tetragonal Cu2ZnPbSe4 (space group I-42m) by SevenNet-0 (machine-learned potential) → volume 24.8 Å3/atom